DFT results

Formula & Symmetry & Method & Result \\
\hline
RaFeTeO6 & P312 & r2SCAN+U & average atomic basin volume of radium from Bader analysis 29.9 Å³; average atomic basin volume of iron from Bader analysis 7.1 Å³; average atomic basin volume of tellurium from Bader analysis 8.7 Å³; average atomic basin volume of oxygen from Bader analysis 15.5 Å³ \\
CsK₂LaCl₆ & R3 & r2SCAN+rVV10 & average atomic basin volume of cesium from Bader analysis 39.5 Å³; average atomic basin volume of potassium from Bader analysis 21.5 Å³; average atomic basin volume of lanthanum from Bader analysis 21.3 Å³; average atomic basin volume of chlorine from Bader analysis 38.4 Å³ \\
Am2O2(CO3) & Cmcm & DFT (r2SCAN) & average atomic basin volume of americium from Bader analysis 17.7 Å³; average atomic basin volume of carbon from Bader analysis 3.5 Å³; average atomic basin volume of oxygen from Bader analysis 13.6 Å³ \\
Zr₂TiN & Immm & DFT (r2SCAN) & average atomic basin volume of zirconium from Bader analysis 19.4 Å³; average atomic basin volume of titanium from Bader analysis 16.4 Å³; average atomic basin volume of nitrogen from Bader analysis 12.5 Å³ \\